At the HSE06 level, GaBiO3(11-20) (space group R-3, No. 148) (10.3 Å thick film) shows a calculated band gap Eg of 4.2 eV.
According to r²SCAN, a (110) slab of Al5Ni (~8 Å thick, outermost Al replaced by Co) has a calculated band gap Eg of 0.0 eV.
At the PBEsol level, Bi2SOTe (space group I-4m2, No. 119) (remark: doubtful: the gap is so narrow that the bands may be crossed or inverted) shows a calculated band gap Eg of 0.0 eV.
According to PBEsol, the (10-10) surface of TlNO2 (space group P3121) (11.1 Å film) has a calculated band gap Eg of 1.4 eV.
At the v2-sregTM level, the (001) surface of TaAlB (space group Cmcm) (6.2 Å film) shows a calculated band gap Eg of 0.0 eV.
At the HSE06 level, ZnPt5Rh4(110) (space group P4/mmm, No. 123) (3.9 Å thick film) shows a calculated band gap Eg of 0.0 eV.
At the HISS level, VCo2B4 (space group Immm) shows a calculated band gap Eg of 0.0 eV.
At the PBEsol level, Ir2Mo(001) (space group I41/amd, No. 141) (17.3 Å thick film) shows a calculated band gap Eg of 0.0 eV.
According to HSE06, Ni4CoFe5 (space group P4/m, No. 83) has a calculated band gap Eg of 0.0 eV.
At the MS-B86bl level, TiHf2TaSe8 (space group C2/m) shows a calculated band gap Eg of 0.0 eV.
According to HSE12s, the (010) surface of Fe5As (space group Cmmm) (11.8 Å film) has a calculated band gap Eg of 0.0 eV.
According to HSE06, Zn2Pb3S2Te3(010) (space group Cm, No. 8) (6.1 Å thick film) has a calculated band gap Eg of 0.8 eV.
At the HSE06 level, Fe4ZrSiGe (space group Cmmm, No. 65) shows a calculated band gap Eg of 0.0 eV.
At the PBEsol level, the (100) surface of CaGa2SiN4 (space group I-42m) (4.9 Å film) shows a calculated band gap Eg of 0.3 eV.
At the HSE06 level, LiAgSO4 (space group I-4) shows a calculated band gap Eg of 4.7 eV.
At the LDA level, a (100) slab of Rh8V (film thickness ~8 Å, {110}-oriented with respect to the parent cubic axes, Ni in place of the outermost Rh) shows a calculated band gap Eg of 0.0 eV.
At the HSE06 level, the (100) surface of K2NaCdF6 (space group I4/m) (9.0 Å film) shows a calculated band gap Eg of 0.0 eV.
At the r²SCAN level, a (10-10) slab of In5NiY3 (approximately 13 Å thick, indexed in the unit cell of the ordered structure) shows a calculated band gap Eg of 0.0 eV.
According to LDA, AlCo3Mn2 (space group Cmmm, No. 65) has a calculated band gap Eg of 0.0 eV.
According to HISS+SOC, Ga3In2P4As(010) (space group Cm, No. 8) (8.0 Å thick film) has a calculated band gap Eg of 2.2 eV.
According to HSE06, Zn2Ni3Ti(10-10) (space group P-3m1, No. 164) (3.5 Å thick film) has a calculated band gap Eg of 0.0 eV.
At the HSE06 level, NiCo3(10-10) (space group P63/mmc, No. 194) (8.5 Å thick film) shows a calculated band gap Eg of 0.0 eV.
According to PBEsol, the (100) surface of MnAl3 (space group P42/mnm) (6.2 Å film) has a calculated band gap Eg of 0.0 eV. Measurements on bulk MnAl3 (phase not stated) find a band gap of 0 eV (metallic, no gap).
According to HSE06, Cs3TeO4F (space group P-43m, No. 215) has a calculated band gap Eg of 5.1 eV.